Calculated properties

The reaction SiCl3* → SiCl2* + Cl* (decomposition of an adsorbed fragment; the group's Cl moves to a surface Si atom that is two bonds from its site, and its Si atom bonds to a surface Ge atom that is two bonds from its site) at the two atoms of one dimer (Si-SiCl3 and Si-Cl) on otherwise clean pseudomorphic Si0.5Ge0.5(001)-2×1 on Si (−2.0% in-plane strain) (2.36 nm² surface cell) was studied in RPBE//r2SCAN+rVV10 (remark: r2SCAN+rVV10 missed its lab check on barriers; a state with two lone dangling bonds may have a lower, spin-polarized form; one random arrangement of the alloy; the reference surface relaxed to a lower form), where its reaction barrier equals 0.70 eV and its barrier for the reverse reaction equals 0.49 eV.
The band of the Ru-O stretch of O bonded to Mo and Ru (mixed with the skeletal bend at Mo bonded to Cl, two O and three Ru; Mo-Cl stretch of Cl bonded to Mo; the higher in wavenumber of 2 such; one mode per cell) at the reacting site after the step MoO2Cl2 → MoO2Cl* + Cl* on clean (0001) surface of ruthenium (cell area 1.0 nm²) was studied in rev-vdW-DF2 (remark: the product may have lower forms), where its mean length of the bonds involved in the stretch equals 2.074 angstrom.
Ruthenium incorporated on the aluminum sublattice in tetragonal zirconium trialuminide in I4/mmm (Al sublattice 4d, Strukturbericht D0_23) was studied in DFT-PBEsol (remark: not checked against measurements), where its formation energy relative to the most stable Ru site in the extreme Al-rich limit, where a native defect has zero formation energy equals 1.54 eV, its formation energy relative to the most stable Ru site in the extreme Zr-rich limit, where a native defect has zero formation energy equals 0.03 eV and its formation energy above that of the most favorable Ru site, for chemical potentials at the middle of their allowed range equals 0.03 eV.
Within rev-vdW-DF2, NH2 on Cl-precovered Rh(111) (4.0 Cl/nm²) (surface cell area 1.01 nm²) is found to have a d_min(N–Rh), adsorbate N to surface Rh of 2.06 angstrom and an intramolecular N–H bond length of the adsorbed species of 1.02 angstrom.
Within ωB97M-V//ωB97X-D3(BJ), bond scission of PtCl⁺ in vacuum leading to separated Pt⁺ and Cl (remark: not checked against measurements; includes a large, rough spin-orbit shift) is found to have a dissociation energy D_0 of 2.50 eV.
A surface Al atom (bonded to 3 O, and to Cl of the adsorbate; 0.4 Å above the adsorbate-free surface's top heavy atom) beside reacted Si2Cl6 (split into Cl5Si2 (on Al and O) and Cl (on Al)) on Al2O3(0001) (α phase, clean surface) (0.73 nm⁻² coverage) was studied in r2SCAN ΔSCF on r2SCAN+rVV10 geometries (remark: its lab check passed, but had no case like this; other products may be lower), where its ΔBE(Al 2p3/2) vs. the substrate peak equals 0.63 eV, its initial-state contribution to the substrate-referenced aluminum 2p3/2 binding-energy shift equals 0.41 eV and its ΔBE_final(Al 2p3/2) vs. substrate peak equals 0.22 eV.
Pd solute at the Σ5(210)[001] STGB in fcc Cu (solute coverage of one atom per 0.86 nm²) was studied in RPBE (remark: only its sign in r2SCAN was checked against measurements), where its Rice-Wang ΔW_sep per solute, no solute migration to a better surface site after cleavage (< 0 embrittling) equals 0.25 eV.
Within r2SCAN+rVV10, the reaction O-H* + Ta(NtBu)(NMe2)3 → O-Ta(NHtBu)(NMe2)3* (Ta(NtBu)(NMe2)3 = (tert-butylimido)tris(dimethylamido)tantalum) on amorphous SiO2 with a methylated surface, used as a model of SiOCH, having 2.8 Si-CH3 and 1.4 OH per square nanometer (1.45 nm² supercell) (remark: one patch of a glass that a learned potential made; the slab may have a lower form) is found to have a newly formed H-N bond length in the product of 1.02 angstrom and a newly formed Ta-O bond length in the product of 2.02 angstrom.